DFT results

1. a-InGaZnO (In:Ga:Zn = 1:3:6), Ga atom (neighbours O at 1.83, 1.85, 1.87 and 1.97 Å; nearest metal In at 3.00 Å; 5.9 Å from the defect) at an O vacancy holding one H (charge 0; as H on metal; the missing O was bonded to 4 Zn; nearest metals Zn at 1.8 Å, Zn at 2.2 Å, Zn at 2.8 Å, Zn at 2.9 Å and In at 3.4 Å): r²SCAN (remark: a learned potential made the glass; it may ionize in a larger cell; this form is never the stable one in HSE06) l = 0 component of the spin population in the atom's PAW augmentation sphere 0.004 electrons, p contribution to the atom's net spin in its projector augmented-wave (PAW) sphere 0.003 electrons, net spin of d character in the atom's projector augmented-wave sphere 0.001 electrons
2. a-InGaZnO (In:Ga:Zn = 2:3:1), H atom (neighbours Ga at 1.54 Å (which has 3 O); nearest O at 2.64 and 2.77 Å) at an O vacancy with one H 2.3 Å away (charge 0; as H on metal; the missing O was bonded to 2 Ga and 1 Zn; the metals nearest to the vacant site are Ga at 1.6 Å, Zn at 2.6 Å, Ga at 2.9 Å, Zn at 3.4 Å and Ga at 3.4 Å): HSE06 on r²SCAN geometries (remark: a learned potential made the glass; this form is never the stable one in HSE06) l = 0 component of the spin population in the atom's PAW augmentation sphere 0.007 electrons
3. InGaZnO4 (amorphous), In atom (neighbours O at 2.11, 2.15, 2.18, 2.26, 2.27 and 2.51 Å; nearest metal In at 3.16 Å; 5.72 Å from the defect) at an O vacancy holding one H (charge 0; as H on metal; the missing O was bonded to 1 Ga and 2 Zn; nearest metals Zn at 1.8 Å, Ga at 1.9 Å, Zn at 2.0 Å, Zn at 2.7 Å and Zn at 3.3 Å): LAK on r²SCAN geometries (remark: a learned potential made the glass; it may ionize in a larger cell; this form is never the stable one in HSE06) l = 0 component of the spin population in the atom's PAW augmentation sphere 0.001 electrons, p contribution to the atom's net spin in its projector augmented-wave (PAW) sphere 0.000 electrons, net spin of d character in the atom's projector augmented-wave sphere 0.000 electrons
4. a-InGaZnO (In:Ga:Zn = 2:1:1), In atom (neighbours O at 2.05, 2.12, 2.12 and 2.14 Å; nearest metal Ga at 2.97 Å; 1.92 Å from the defect) at an O vacancy with one H 3.2 Å away (charge 0; as H on metal; the missing O was bonded to 2 Ga and 1 Zn; the metals nearest to the vacant site are Ga at 1.8 Å, In at 1.9 Å, Zn at 1.9 Å, Ga at 3.2 Å and Ga at 3.3 Å): LAK on r²SCAN geometries (remark: a learned potential made the glass; this form is never the stable one in HSE06) l = 0 component of the spin population in the atom's PAW augmentation sphere 0.024 electrons, p contribution to the atom's net spin in its projector augmented-wave (PAW) sphere 0.037 electrons, net spin of d character in the atom's projector augmented-wave sphere 0.015 electrons
5. a-InGaZnO (In:Ga:Zn = 1:1:4), Zn atom (neighbours O at 1.97, 1.98, 1.99 and 2.01 Å; nearest metal Ga at 2.83 Å; 5.25 Å from the defect) at an O vacancy with one H 2.2 Å away (charge 0; as H on metal; the missing O was bonded to 4 Zn; the metals nearest to the vacant site are Zn at 1.5 Å, Zn at 2.3 Å, Zn at 2.9 Å, Zn at 3.1 Å and Zn at 3.2 Å): LAK on r²SCAN geometries (remark: a learned potential made the glass; it may ionize in a larger cell; this form is never the stable one in HSE06) l = 0 component of the spin population in the atom's PAW augmentation sphere 0.006 electrons, p contribution to the atom's net spin in its projector augmented-wave (PAW) sphere 0.003 electrons, net spin of d character in the atom's projector augmented-wave sphere 0.000 electrons
6. a-Ga-Zn-O (cation ratio Ga:Zn = 2:1), O atom (neighbours Ga at 1.93 Å (which has 4 O), Ga at 1.97 Å (5 O), Ga at 1.99 Å (3 O), Zn at 2.07 Å (4 O); 3.2 Å from the defect) at an O vacancy holding one H (charge 0; as H on metal; the missing O was bonded to 3 Ga; nearest metals Ga at 1.7 Å, Ga at 2.0 Å, Ga at 2.0 Å, Zn at 3.5 Å and Ga at 3.5 Å): LAK on r²SCAN geometries (remark: a learned potential made the glass; this form is never the stable one in HSE06) l = 0 component of the spin population in the atom's PAW augmentation sphere 0.006 electrons, p contribution to the atom's net spin in its projector augmented-wave (PAW) sphere 0.036 electrons
7. a-InGaZnO (In:Ga:Zn = 5:1:6), In atom (neighbours O at 2.14, 2.14, 2.17, 2.20, 2.25 and 2.25 Å; nearest metal Zn at 2.89 Å; 5.0 Å from the defect) at an O vacancy holding one H (charge 0; as H on metal; the missing O was bonded to 1 In, 1 Ga and 1 Zn; nearest metals Zn at 1.7 Å, Ga at 1.8 Å, In at 2.3 Å, Zn at 3.4 Å and Zn at 3.5 Å): LAK on r²SCAN geometries (remark: a learned potential made the glass; it may ionize in a larger cell; this form is never the stable one in HSE06) l = 0 component of the spin population in the atom's PAW augmentation sphere 0.003 electrons, p contribution to the atom's net spin in its projector augmented-wave (PAW) sphere 0.004 electrons, net spin of d character in the atom's projector augmented-wave sphere 0.002 electrons
8. a-In-Ga-O (cation ratio In:Ga = 1:1), In atom (neighbours O at 2.16, 2.20, 2.21, 2.21, 2.24 and 2.34 Å; nearest metal Ga at 3.05 Å; 6.21 Å from the defect) at an O vacancy holding one H (charge 0; as H on metal; the missing O was bonded to 1 In and 2 Ga; nearest metals In at 2.1 Å, Ga at 2.1 Å, Ga at 2.2 Å, Ga at 3.1 Å and In at 3.4 Å): LAK on r²SCAN geometries (remark: a learned potential made the glass; this form is never the stable one in HSE06) l = 0 component of the spin population in the atom's PAW augmentation sphere 0.004 electrons, p contribution to the atom's net spin in its projector augmented-wave (PAW) sphere 0.002 electrons, net spin of d character in the atom's projector augmented-wave sphere 0.001 electrons
9. a-InGaZnO (In:Ga:Zn = 1:1:2), In atom (neighbours O at 2.10, 2.11, 2.12, 2.39 and 2.48 Å; nearest metal Ga at 2.92 Å; 2.01 Å from the defect) at an O vacancy with one H 4.0 Å away (charge 0; as H on metal; the missing O was bonded to 2 In and 2 Zn; the metals nearest to the vacant site are Ga at 1.8 Å, In at 2.0 Å, Zn at 2.1 Å, Zn at 2.8 Å and Zn at 3.3 Å): LAK on r²SCAN geometries (remark: a learned potential made the glass; this form is never the stable one in HSE06) l = 0 component of the spin population in the atom's PAW augmentation sphere 0.021 electrons, p contribution to the atom's net spin in its projector augmented-wave (PAW) sphere 0.023 electrons, net spin of d character in the atom's projector augmented-wave sphere 0.007 electrons
10. a-In-Zn-O (cation ratio In:Zn = 5:1), O atom (neighbours In at 2.15 Å (which has 6 O), In at 2.18 Å (4 O), In at 2.20 Å (5 O), In at 2.22 Å (6 O); 3.3 Å from the defect) at an O vacancy with one H 2.5 Å away (charge 0; as H on metal; the missing O was bonded to 3 In and 1 Zn; the metals nearest to the vacant site are In at 2.0 Å, In at 2.4 Å, In at 2.5 Å, In at 2.5 Å and Zn at 3.7 Å): HSE06 on r²SCAN geometries (remark: a learned potential made the glass; it may ionize in a larger cell; this form is never the stable one in HSE06) l = 0 component of the spin population in the atom's PAW augmentation sphere 0.005 electrons, p contribution to the atom's net spin in its projector augmented-wave (PAW) sphere 0.041 electrons
11. a-Ga-Zn-O (cation ratio Ga:Zn = 5:1), Ga atom (neighbours O at 1.81, 1.82, 1.87 and 1.88 Å; nearest metal Ga at 3.10 Å; 4.89 Å from the defect) at an O vacancy holding one H (charge 0; as H on metal; the missing O was bonded to 2 Ga and 2 Zn; nearest metals Zn at 1.8 Å, Ga at 1.9 Å, Ga at 2.0 Å, Zn at 2.2 Å and Ga at 3.3 Å): LAK on r²SCAN geometries (remark: a learned potential made the glass; it may ionize in a larger cell; this form is never the stable one in HSE06) l = 0 component of the spin population in the atom's PAW augmentation sphere 0.008 electrons, p contribution to the atom's net spin in its projector augmented-wave (PAW) sphere 0.006 electrons, net spin of d character in the atom's projector augmented-wave sphere 0.001 electrons
12. amorphous Ga2O3, Ga atom (neighbours O at 1.81, 1.92, 1.97 and 2.05 Å; H at 1.70 Å; nearest metal Ga at 3.01 Å; 1.7 Å from the defect) at an O vacancy holding one H (charge 0; as H on metal; the missing O was bonded to 3 Ga; nearest metals Ga at 1.9 Å, Ga at 2.2 Å, Ga at 2.3 Å, Ga at 3.0 Å and Ga at 3.5 Å): HSE06 on r²SCAN geometries (remark: a learned potential made the glass; this form is never the stable one in HSE06) l = 0 component of the spin population in the atom's PAW augmentation sphere 0.010 electrons, p contribution to the atom's net spin in its projector augmented-wave (PAW) sphere 0.011 electrons, net spin of d character in the atom's projector augmented-wave sphere 0.003 electrons